Compound & Space group & Case & Theory & Remark & Formation energy E_f [eV] \\
\hline
MnIr3 & I4/mmm & neutral Ir-site vacancy (site 1 of 2), 32-atom cell, Mn-rich & r2SCAN meta-GGA & - & 1.9 \\
ordered BaGa1.5Al0.5 & Fmmm & neutral native Ba interstitial, 24-atom cell, from the pure elements & PET-OMat-S (machine-learned potential) & - & 1.9 \\
GeSi5 & P-6m2 & neutral interstitial O atom, 48-atom cell, Si-rich & WC & doubtful: it includes the strain energy of another functional's geometry & -2.6 \\
LaScC & Pmmn & neutral native Sc interstitial, 36-atom cell, from the pure elements & r2SCAN+SOC & doubtful: it includes the strain energy of another functional's geometry & 1.2 \\